lithium iridium silver oxide (LiIr2AgO6) [#146] was studied in vdW-DF-cx (remark: doubtful: it includes the strain energy of another functional's geometry), where its heat of formation equals -0.9 eV/atom. Sc3VRu4 intermetallic [#166] was studied in rev-vdW-DF2 (remark: doubtful: it includes the strain energy of another functional's geometry), where its heat of formation equals -0.5 eV/atom. Within PBEsol, L12 Co3V is found to have a heat of formation of -0.2 eV/atom. Within RPA@PBEsol, vanadium tungsten manganese germanide (VWMnGe) [#216] (remark: not the ground state; doubtful: it includes the strain energy of another functional's geometry) is found to have a heat of formation of 0.0 eV/atom. Within MACE-MPA-0 (machine-learned potential), PdCo2Sn4 [C2/m] is found to have a heat of formation of -0.2 eV/atom. palladium lead antimonide (Pd5PbSb) [#123] was studied in WC (remark: doubtful: it includes the strain energy of another functional's geometry), where its heat of formation equals -0.3 eV/atom. Within r2SCAN+rVV10, strontium yttrium iron oxide (SrYFe2O5) [#123] is found to have a heat of formation of -2.6 eV/atom. BaAgF6 [R-3m] was studied in PBEsol, where its heat of formation equals -2.1 eV/atom. Within HSE06, SnSc6GeSe4 [#12] (remark: doubtful: it includes the strain energy of another functional's geometry) is found to have a heat of formation of -1.4 eV/atom. Cd6SSeTe4 [Cm] was studied in PBEsol, where its heat of formation equals -0.4 eV/atom. Within vdW-DF2, RuCo2Pt4Ni [P2/m] (remark: doubtful: it includes the strain energy of another functional's geometry) is found to have a heat of formation of 0.1 eV/atom. Ti2FeN [R-3m] was studied in N12, where its heat of formation equals -0.9 eV/atom.